DFT results

4H-SiC (No. 186), pair made of a C monovacancy and vanadium replacing Si, 4H polytype, charge +2, spin 1/2, on the hexagonal site of C and the quasi-cubic site of Si, about Cs symmetry, nucleus: V with 3 C at 1.93 to 2.06 Å, part of the defect and with the most spin; PBEsol on HSE06 geometries (remark: transition-metal guests' couplings missed their lab check; the orbital term is left out, and may be large); Fermi contact contribution to the ⁵¹V hyperfine coupling: -42.0 MHz; A_dip(⁵¹V) (A∥ = A_iso + 2A_dip): -63.9 MHz